EV93 predicts that monoclinic AgYS2 [C2, no. 5] has a me* of 0.55 m0.
DFT-PBEsol gives cubic ordered RbMg0.5Zn0.5F3 [Fm-3m, no. 225] a me* of 0.49 m0.
optB88-vdW gives tetragonal ordered Mg0.5Hg0.25Zn0.25Se [P-4m2, no. 115] a me* of 0.12 m0.
DFT-PBEsol gives orthorhombic PdRb2TeSe [Imm2, no. 44] a me* of 0.49 m0.